Calculated properties

calcite-type iron borate, +2% axial strain along [0001] at fixed cross-section; SevenNet-0 (machine-learned potential); elastic strain energy 2.212 meV per atom; uniaxial tensile stress (negative in compression) 3.778 GPa